First-principles data

hexagonal Mg3Nd (space group P6_3/mmc, hexagonal) by DFT-PBE -> enthalpy of formation -0.10 eV atom⁻¹
Ho2OsGe2 (space group C2/m) by DFT-r2SCAN (remark: 4f levels left out) -> calculated E_gap 0.00 eV